First-principles data

[LDA] monoclinic sodium hydroxide(010) slab (P21/m, no. 11), 5.1 Å slab: ionization potential = 4.50 eV